## diamond cubic Si (space group Fd-3m), In_Si-Ga_Si pair, charge -1, spin 1/2, about C3v symmetry, nucleus: Si with 4 Si at 2.35 to 2.36 Å, 3.65 Å from the atom with the most spin, mean of 3 alike
r²SCAN on HSE06 geometries results
remark: the isotropic part lacks core polarization
²⁹Si Fermi contact term: -27.0 MHz
axial spin-dipolar term b of the ²⁹Si A-tensor (A∥ = a_iso + 2b): -3.99 MHz